Calculated properties

When the (110) surface of Ca2ZnN2 (space group I4/mmm) (10.0 Å film) is calculated with DFT-PBEsol, the ionisation energy is 3.6 eV.